Computed values

| compound | space group | method | calculated density [g/cm3] | ΔE vs. competing phases [meV per atom] | experiment |
|---|---|---|---|---|---|
| orthorhombic neodymium oxytungstate | P2₁2₁2₁ | HSE06 hybrid DFT | 7.13 | 12 | Nd2WO6 (monoclinic, scheelite-related, C2/c): density = 7.55 g/cm³ (single crystal, X-ray density, X-ray diffraction) |